Computed values

Task: estimate the HISS result for a (110) slab of YSc2Cu (about 8 Å thick (on the ordered crystal's own axes), with Hf for the outermost Sc) (remark: doubtful).
Answer: work function 3.78 eV

Q: What does HSE06 give for Zn at the Si position in rutile-type silica (1 in 8) (remark: doubtful: it includes the strain energy of another functional's geometry)?
A: The substitution energy is 9.79 eV.

Task: estimate the PBEsol result for La2YScO6 (P-6m2).
Answer: volume 19.3 Å³/atom

Task: estimate the HSE06 result for a (001)-oriented surface of LiPoO2Br (P2_1/m) (7.2 Å film).
Answer: theoretical band gap 2.79 eV

Task: estimate the LDA result for a (100)-oriented surface of Ni4Zn3Ge (I4/mmm) (9.6 Å film) (remark: doubtful: it includes the strain energy of another functional's geometry).
Answer: surface energy 2.23 J/m2

Q: What does TM give for a (11-20)-oriented surface of B2PSb (R3m) (6.9 Å film)?
A: The ionization energy is 5.14 eV.

Q: What does HSE06 give for a (110) slab of Mg2Sc2MnS6 (about 10 Å thick (on the ordered crystal's own axes))?
A: The ionization energy is 5.84 eV.

Task: estimate the r2SCAN result for a neutral vacancy on the Se sublattice (3-fold site) in a sheet of Bi2SSe2 (35-atom cell) (remark: doubtful).
Answer: ionization energy 5.89 eV

Q: What does vdW-DF-cx give for a neutral Rh antisite on the Sc site (next to 4 Al, 4 Rh and 6 Sc) in Sc3Rh2Al (P4/mmm) (24-atom cell)?
A: The density of states within about 0.4 eV of the Fermi level is 0.572 states/eV per atom.

Q: What does r2SCAN give for Sc4HfTi3Ir6 (Cm)?
A: The volume is 17.9 Å³/atom.

Q: What does HSE12s give for Al at the Ga position in Ca2InGaN2 (P4mm) (1 in 4)?
A: The density of states within about 0.4 eV of the Fermi level is 0.093 states/eV per atom.

Q: What does r2SCAN+D3(BJ)-ATM give for Nb at the Hf position (site 1 of 2) in TiHf2TaSe8 (P2/m) (1 in 4) (remark: doubtful: it includes the strain energy of another functional's geometry)?
A: The substitution energy is 1.89 eV.

Q: What does N12 give for CsRbAu2 (Amm2) (remark: doubtful: it includes the strain energy of another functional's geometry)?
A: The energy of formation is -0.14 eV/atom.

Task: estimate the r2SCAN result for a (010)-oriented surface of La6CuSe5 (C2/m) (6.4 Å film).
Answer: mean distance to the nearest neighbour 2.956 Å, distance between the film's outermost nuclei 4.374 Å and shortest distance between two atoms 2.854 Å

Q: What does r2SCAN give for Bi substituting for Nb in Sc3NbO (R-3m) (1 in 7)?
A: The substitution energy is -3.20 eV.

Task: estimate the PBEsol+DMFT result for the (11-20) surface of VW2CN2 (P-6m2) (4.3 Å film).
Answer: largest lasting moment of a d shell in the paramagnet 0.451 μB, largest instantaneous moment of a d shell 1.814 μB and mass enhancement of the quasiparticles 1.192

Q: What does r2SCAN give for a neutral Sb-on-Y antisite in K2YSbTe4 (P2/m) (32-atom cell)?
A: The mean outward shift of the defect site's first shell of neighbours is -0.010 Å and the largest shift of a host atom is 0.030 Å.

Q: What does SG4 give for a (010)-oriented surface of Ti6MoCo5 (Cmmm) (18.8 Å film)?
A: The work function is 4.19 eV.

Task: estimate the PBEsol result for a neutral vacancy on the Te sublattice in Sb3Te2 (R-3m) (65-atom cell).
Answer: density of states within about 0.4 eV of the Fermi level 0.485 states/eV per atom

Task: estimate the TPSS result for YBiSb4O8BrCl (I4mm).
Answer: hole mass (harmonic mean over directions) 0.748 m_e and energy of mixing from Bi2Sb4O8BrCl and Y2Sb4O8BrCl in the I4/mmm structure 2.629 meV/atom

Task: estimate the r2SCAN result for Bi at the Te position in K3TaSeTe3 (R3m) (1 in 12).
Answer: net spin moment of the cell 1 μB and largest spin moment on one atom 0.305 μB

Task: estimate the r2SCAN result for a (010)-oriented surface of double perovskite Y2CoMnO6 (11.1 Å film).
Answer: mean distance to the nearest neighbour 1.963 Å, distance between the film's outermost nuclei 10.18 Å and shortest distance between two atoms 1.812 Å

Q: What does HSE06 give for Se substituting for Te (site 4 of 4) in Cd5STe4 (Cm) (1 in 12) (remark: doubtful: it includes the strain energy of another functional's geometry)?
A: The substitution energy is -0.32 eV.

Q: What does r2SCAN+rVV10 give for Cl substituting for O in K2RuO2F4 (C2/m) (1 in 8)?
A: The theoretical widest gap near the Fermi level is 1.164 eV and the theoretical gap between filled and empty levels is 1.164 eV.